Ag₂GeTe₂S (#36), Naᵢ center by the study of a defect in DD-RSH-CAM (with r²SCAN+rVV10's lattice and size correction) => depth of the defect donor level below the conduction band edge (DD-RSH-CAM functional) 0.48 eV, E_A − E_VBM of the defect (DD-RSH-CAM) 0.41 eV, deepest defect level from the nearest band edge (DD-RSH-CAM) 0.41 eV
CuCdAlTe₃ (#9) by the study of doping limits (r²SCAN, against HSE06's band edges) => E_pin(p-type) − E_VBM -0.04 eV, n-type doping limit below the CBM 0.73 eV
HgInSbTe (R3m) by r²SCAN+rVV10 => bulk modulus B 44 GPa
Ti4Mo2Si5 (Ibam), (110) surface by DFT (r2SCAN) => surface energy γ 2.1 J m⁻²
(10-10)-oriented La₃CuSiS₇ surface (#173) by DFT (r2SCAN) => ionization potential 5.6 eV
WMo₇ (#229) by DFT (r2SCAN) => E_form 0.0 eV per atom
(1 1 6)-oriented Sr₂Rh₃As₃ surface (#71) by DFT (r2SCAN) => work function 3.8 eV
Pb31VSe32 (Pm-3m) by r²SCAN+rVV10 => bulk modulus B 55 GPa
(0 1 0)-oriented HoRuSi₂ surface (#11) by DFT (r2SCAN) => work function 4.2 eV
(1 2 1)-oriented YCrO₃ surface (#62) by HSE06, as a correction to r²SCAN (remark: about 0.3 eV less on a face of like energy) => E_vac − E_C (HSE06) 2.25 eV, E_vac − E_VBM (HSE06) 6.68 eV
U2Ru2Sn (P4/mbm), (100) surface by DFT (r2SCAN) => surface energy γ 1.4 J m⁻²
BaCaAlO₃Cl (#129), ion: Mn2+, site: Ca by r²SCAN+U, scaled to measurement => Mn²⁺ emission energy (r2SCAN+U) 1.621 eV
Ca₂PdAl₃ (#8), neutral V_Pd center, palladium-rich environment by DFT (r2SCAN) => energy of formation 2.5 eV
KWN₂ (#122) by r²SCAN+rVV10 => E_form -0.5 eV per atom
(1 0 1)-oriented Ti₂GeSi₃ surface (#20) by DFT (r2SCAN) => surface energy γ 1.8 J m⁻²
YAsS (#62), neutral V_S center by DFT (r2SCAN) => net magnetic moment of the vacancy supercell relative to the pristine supercell 0.00 μB